Simulation summary

* low quartz (SiO₂), nearest-neighbor Fᵢ–C_O pair, charge 0, spin 1/2, about C1 symmetry, nucleus: O with 2 Si at 1.61 to 1.62 Å, 2.79 Å from the atom with the most spin: HSE06 ¹⁷O A-tensor eigenvalue of smallest magnitude -1.70 MHz, ¹⁷O A-tensor eigenvalue of intermediate magnitude -1.78 MHz, ¹⁷O principal hyperfine coupling constant (largest in magnitude) -10.7 MHz, A_iso^core(¹⁷O) 2.18 MHz
* W(110) with adsorbed BF₃ and no other surface species or termination layer, molecular adsorbate, areal density 0.88 nm⁻²: r2SCAN+rVV10 deformation energy of the substrate 0.08 eV, molecular deformation energy on adsorption 1.77 eV, ΔE_int of the deformed adsorbate and slab -2.77 eV, dispersion component of the adsorption energy from the nonlocal correlation functional -0.30 eV, zero-point energy change upon adsorption (ΔZPE) -0.02 eV, highest-frequency harmonic mode of the adsorbate 1046 cm-1
* TiO₂(001) (anatase, hydroxylated, terminal OH at 4.7 nm⁻²), surface O atom (bonded to Ti, and to Hf of the adsorbate; 0.2 Å below the adsorbate-free surface's top heavy atom) beside the adsorbed product of the step O-H* + HfCl4 → O-HfCl3* + HCl, coverage 0.78 × 10¹⁴ cm⁻²: r2SCAN+rVV10 (remark: the real surface's full reconstruction is left out; the product may have lower forms) d(O–Ti) 1.77 Å, O–Hf bond length to the adsorbate 1.95 Å
* gaseous 1-dimethylamino-2-propanol (Hdmap), C atom (bonded to 3 H and N; one of 2 alike), isolated molecule: RPBE ΔSCF on r2SCAN+rVV10 geometries binding energy Eb of the carbon 1s level with respect to the vacuum level on a scale anchored to one measured peak 291.36 eV, XPS chemical shift of C 1s vs. C bonded to 4 H in CH₄(g) 0.52 eV
* clean Si0.5Ge0.5(001)-2×1, band of the umbrella of GeH3 bonded to Si (one mode per cell) at the reacting site after the step GeH4(g) → GeH3* + H* (at the two atoms of one dimer (bare Si and bare Si)), supercell cross-section 2.5 nm²: rev-vdW-DF2 (remark: not checked against measurements; the product may have lower forms) integrated IR absorption intensity per cell, polarised along the surface normal 88 km/mol
* polar orthorhombic (Pca21) ZrO2 with Ge on 3.12% of the cation sites and uncompensated vacancies on 1.56% of the O sites, stress-free, one quasi-random Zr31GeO63 cell, uniform polarization reversal with the polar and spacer layers swapping roles: r2SCAN+rVV10 mean anion displacement between the two polarization states, relative to the cations 0.535 Å, path-averaged dynamical charge of the anion -1.96 e
* the gas-phase dissociation SiH(NMe2)2 → Si(NMe2)2 + H: CCSD(T)//ωB97X-D3(BJ) (remark: not checked against measurements) bond strength (BDE, 0 K) 1.82 eV
* gaseous WCp2H, name: bis(cyclopentadienyl)hydridotungsten: ωB97M-V//ωB97X-D3(BJ) W 5d contribution to the orbital occupied by the extra electron at the optimized anion geometry 72 %, C 2p contribution to the orbital occupied by the extra electron at the optimized anion geometry 17 %, W 6s contribution to the orbital occupied by the extra electron at the optimized anion geometry 6 %, rms radius of the added electron's orbital at the anion equilibrium geometry 1.8 Å
* Si(GeH₃)(OH)₂-GeH₃ + OH⁻ + N(CH₃)₄⁺ reaction (aqueous, Si-Ge cleavage, SiGe cluster model), 3 extra explicit H2O, [preassociated etchant] = 1 M, associative mechanism: r2SCAN-D4/SMD//B3LYP-D4 (remark: this method missed its lab check; ωB97M-V's barriers for Ge and SiGe are far above those from measured etch rates) ΔG‡(25 °C, largest rise from reactants or any earlier minimum) 52.5 kJ mol⁻¹, per-bond log10 TST rate (rate in s⁻¹) for 1 M preassociated etchant at T = 25 °C 3.6
* hydroxylated monoclinic HfO₂ (1̄11) facet with 2.3 terminal OH and 2.3 μ-OH groups per nm², O atom (bonded to H and C, and to Hf of the surface; donating an H bond to O) of intact adsorbed BuOH, coverage 0.76 × 10¹⁴ cm⁻²: r2SCAN on r2SCAN+rVV10 geometries atoms-in-molecules (AIM) charge on O in the ground state -1.27 e, final-state Bader charge of O, including the core-hole charge -0.77 e, increase in the adsorbate's Bader electron population with the core hole (an overestimate of the charge transfer) 0.18
* non-crystalline In–Ga–Zn oxide with [In]:[Ga]:[Zn] = 4:1:1, In atom (neighbours O at 2.04, 2.08, 2.09 and 2.09 Å; H at 2.21 Å; nearest metal Zn at 3.12 Å; 2.21 Å from the defect) at interstitial H (charge 0; as H on metal; nearest metals Zn at 2.0 Å, In at 2.2 Å, Zn at 2.6 Å, In at 2.8 Å and In at 3.1 Å): HSE06 on r2SCAN geometries (remark: a learned potential made the glass; the structure isn't a minimum in HSE06; this form is never the stable one in HSE06) atomic s spin population ρs in the PAW sphere -0.011 electrons, α minus β p-electron population in the atom's PAW sphere -0.002 electrons, d-orbital spin population in the atom's PAW sphere 0.014 electrons
* CCHCHCHCHCC/Ru(101̄5): optB88-vdW//rev-vdW-DF2 (remark: the same calculation in rev-vdW-DF2 missed its lab check) formation energy with CH₄(g) and H₂(g) as reference states 6.09 eV